DFT results

Within r2SCAN, orthorhombic AlIn<sub>5</sub>Y<sub>6</sub> (Cmmm, No. 65) is found to have a reflectance at a wavelength of 450 nm of 63 %, a reflectance at a wavelength of 550 nm of 60 %, a reflectance at a wavelength of 633 nm of 61 % and a reflectance at a wavelength of 650 nm of 61 %.
Within r2SCAN, orthorhombic Ga<sub>3</sub>Hf<sub>2</sub> (Fdd2, No. 43) is found to have a reflectance at a wavelength of 450 nm of 49 %, a reflectance at a wavelength of 550 nm of 52 %, a reflectance at a wavelength of 633 nm of 53 % and a reflectance at a wavelength of 650 nm of 53 %.
tetragonal AgSnSe<sub>2</sub> (silver tin diselenide) (P4/mmm, No. 123) was studied in r2SCAN, where its reflectance at a wavelength of 450 nm equals 52 %, its reflectance at a wavelength of 550 nm equals 38 %, its reflectance at a wavelength of 633 nm equals 33 % and its reflectance at a wavelength of 650 nm equals 30 %.
hexagonal MoTaSe<sub>2</sub>S<sub>2</sub> (P-6m2, No. 187) was studied in r2SCAN+rVV10, where its reflectance at a wavelength of 450 nm equals 39 %, its reflectance at a wavelength of 550 nm equals 36 %, its reflectance at a wavelength of 633 nm equals 33 % and its reflectance at a wavelength of 650 nm equals 33 %.
orthorhombic ScLa<sub>3</sub>Te<sub>4</sub> (Cmmm, No. 65) was studied in r2SCAN+rVV10, where its reflectance at a wavelength of 450 nm equals 16 %, its reflectance at a wavelength of 550 nm equals 16 %, its reflectance at a wavelength of 633 nm equals 24 % and its reflectance at a wavelength of 650 nm equals 25 %.
Within r2SCAN, orthorhombic AuPd<sub>3</sub>Ba<sub>4</sub> (Pmm2, No. 25) is found to have a reflectance at a wavelength of 450 nm of 42 %, a reflectance at a wavelength of 550 nm of 42 %, a reflectance at a wavelength of 633 nm of 42 % and a reflectance at a wavelength of 650 nm of 42 %.
TaW3Mo4 (Immm) was studied in r2SCAN, where its reflectance at a wavelength of 450 nm equals 58 %, its reflectance at a wavelength of 550 nm equals 57 %, its reflectance at a wavelength of 633 nm equals 59 % and its reflectance at a wavelength of 650 nm equals 59 %.
Within r2SCAN, hexagonal ordered Rb<sub>0.5</sub>Na<sub>0.5</sub>Tl<sub>2</sub> (P6/mmm, No. 191) is found to have a reflectance at a wavelength of 450 nm of 54 %, a reflectance at a wavelength of 550 nm of 68 %, a reflectance at a wavelength of 633 nm of 69 % and a reflectance at a wavelength of 650 nm of 69 %.